baddeleyite-type hafnia, tungsten in an interstitial position (Wᵢ), charge -1, spin 1/2, about C1 symmetry, nucleus: Hf with 7 O at 2.07 to 2.24 Å, 2.88 Å from the atom with the most spin; PBEsol on HSE06 geometries; Voronoi atomic spin population ρ 0.032 electrons
wurtzite GaN (space group P63mc), Si on N's site, charge 0, spin 1/2, about C1 symmetry, nucleus: Si with 4 Ga at 2.22 to 2.31 Å, part of the defect and with the most spin; r2SCAN on HSE06 geometries; Voronoi atomic spin population ρ 0.389 electrons
4H-silicon carbide, pair made of substitutional phosphorus on the silicon site and a silicon vacancy (P_Si–V_Si), 4H polytype, charge 0, spin 3/2, on the hexagonal site of Si and the quasi-cubic site of Si, about Cs symmetry, nucleus: Si with 4 C at 1.84 to 1.91 Å, 1.84 Å from the atom with the most spin, mean of 2 alike; hybrid DFT (HSE06); Voronoi atomic spin population ρ 0.011 electrons; s-orbital spin population in the atom's PAW sphere -0.003 electrons; p contribution to the site's PAW-sphere spin magnetisation -0.007 electrons; d-projected spin magnetization within the atom's PAW sphere 0.011 electrons
diamond cubic silicon (space group Fd-3m), pair made of substitutional sulfur and chlorine in an interstitial position (S_Si–Clᵢ), charge 0, spin 1/2, about Cs symmetry, nucleus: Si with 4 Si at 2.35 to 2.36 Å, 5.57 Å from the atom with the most spin; PBEsol on HSE06 geometries; Voronoi atomic spin population ρ 0.017 electrons
tetragonal STO, substitutional copper on the titanium site (Cu_Ti), charge -2, spin 1/2, about C1 symmetry, nucleus: Ti with 6 O at 1.86 to 2.06 Å, 3.84 Å from the atom with the most spin, mean of 2 alike; PBEsol on HSE06 geometries (remark: some of the distortion may be the host's own); Voronoi atomic spin population ρ 0.016 electrons
alpha-quartz SiO2 (space group P3221), P on Si's site, charge 0, spin 1/2, about C2 symmetry, nucleus: Si with 4 O at 1.61 to 1.62 Å, 3.02 Å from the atom with the most spin, mean of 2 alike; hybrid DFT (HSE06) (remark: this charge is never the stable one); Voronoi atomic spin population ρ 0.004 electrons; d-projected spin magnetization within the atom's PAW sphere 0.002 electrons
zinc-blende Si₀.₅Ge₀.₅, native germanium interstitial (Geᵢ), an ordered alloy, charge +1, spin 1/2, about Cs symmetry, nucleus: Ge with 4 Si at 2.40 to 2.43 Å, 3.18 Å from the atom with the most spin, mean of 2 alike; DD-PBE0 on HSE06 geometries (remark: this charge is never the stable one); Voronoi atomic spin population ρ 0.018 electrons
alpha-aluminum oxide, pair made of substitutional germanium on the aluminum site and an oxygen vacancy (Ge_Al–V_O), charge -2, spin 1/2, about C1 symmetry, nucleus: Ge with 2 O at 2.13 to 2.41 Å and 2 Al at 2.34 to 2.36 Å, part of the defect and with the most spin; DD-PBE0 on HSE06 geometries; Voronoi atomic spin population ρ 0.518 electrons
beta-silicon nitride, pair made of silicon on the nitrogen site and a nitrogen vacancy (Si_N–V_N), charge -3, spin 1/2, on the N site with 3 Si at a mean 1.74 Å and the N site with 3 Si at a mean 1.74 Å, about C1 symmetry, nucleus: Si with 2 N at 1.79 to 1.83 Å and 2 Si at 2.18 to 2.34 Å, 2.34 Å from the atom with the most spin; PBEsol on HSE06 geometries; Voronoi atomic spin population ρ 0.165 electrons
zinc-blende gallium phosphide, gallium–phosphorus divacancy (V_Ga–V_P), charge +1, spin 1/2, about Cs symmetry, nucleus: Ga with 4 P at 2.31 to 2.41 Å, 4.48 Å from the atom with the most spin, mean of 2 alike; hybrid DFT (HSE06); Voronoi atomic spin population ρ -0.001 electrons; s-orbital spin population in the atom's PAW sphere -0.001 electrons; p contribution to the site's PAW-sphere spin magnetisation -0.001 electrons; d-projected spin magnetization within the atom's PAW sphere 0.001 electrons